| compound | space group | theory | crystallographic density D$_{x}$ [g/cc] | average nearest-neighbor distance [Å] | lattice parameter along the a axis [Å] | average Hg-site bond length (4 nearest neighbors) [Å] |
|---|---|---|---|---|---|---|
| Mg4Au4GaHg3 | P-43m | r2SCAN | 9.865 | 2.718 | 6.399 | 2.830 |